Computed values

r2SCAN+U gives KCe2Cl4F3 (space group Cmmm) a volume of 26 Å³/atom.
r2SCAN+U predicts that NiSbO4 (space group Imma) has a mean Ni spin magnetic moment including the spin polarization it induces of 1 μB.